Simulation summary

crystal & system & method & remark & ΔE$_{B}$(In 3d) with respect to the pristine-film In average [eV] \\
\hline
InGaZnO$_{4}$ (amorphous) & In atom (with a share of the trapped electrons; neighbours O at 2.03, 2.13, 2.44 and 2.56 Å; nearest metal In at 2.98 Å; 3.06 Å from the defect) at interstitial H (charge -1; as a hydroxyl; nearest metals Zn at 2.4 Å, Zn at 2.4 Å, Zn at 2.4 Å, Zn at 2.9 Å and Zn at 3.0 Å) & LAK ΔSCF on r2SCAN geometries & not checked against measurements; a learned potential made the glass; metals trap two of the electrons, and in HSE06 such forms are almost never as stable as charge +1; includes a lasting rearrangement of the glass; without the cell's charged background, about 0.2 eV higher per unit of positive charge & -0.67 \\